First-principles data

Compound & Symmetry & Case & Theory & Remark & Mean atomic volume [A^3/atom] \\
\hline
MgGeP$_{2}$O$_{8}$ & C2/m, No. 12 & [001] axis strained uniaxially by +2% & DFT (LDA) & - & 10 \\
Ta$_{3}$GaC$_{2}$ & P6$_{3}$/mmc, No. 194 & - & DFT-r2SCAN & - & 13 \\
Hf$_{2}$TiN$_{2}$ & R$\bar{3}$m, No. 166 & - & r²SCAN+rVV10 & - & 13 \\
dizinc stannate (Zn$_{2}$SnO$_{4}$) & I$\bar{4}$2m, No. 121 & - & DFT-PBEsol & - & 14 \\
KClF$_{6}$ & R$\bar{3}$, No. 148 & - & DFT-r2SCAN & doubtful: two programs disagree under PBEsol & 14 \\
wurtzite MgSe & P63mc & -3% biaxial strain in the (10-10) plane & PET-OMat-S (machine-learned potential) & - & 26 \\
Zr$_{3}$V$_{3}$Au$_{2}$ & R32, No. 155 & - & DFT-PBEsol & - & 17 \\
Rb$_{4}$SnP$_{2}$ & R$\bar{3}$m, No. 166 & - & DFT-r2SCAN & - & 41 \\
Ag2 Ga2 S1 Se1 Te2 & No. 5 & - & MACE-MPA-0 (machine-learned potential) & - & 28 \\
yttrium manganese gallium carbide YMn2Ga2C & P4/mmm & -3% uniaxial deformation along [100] & MACE-MPA-0 (machine-learned potential) & - & 14 \\
MgPdCuGe & F-43m & - & DFT-r2SCAN & - & 15 \\
Ti$_{6}$ZnSn & Pm$\bar{3}$, No. 200 & - & PET-OMAD-S (machine-learned potential) & - & 16 \\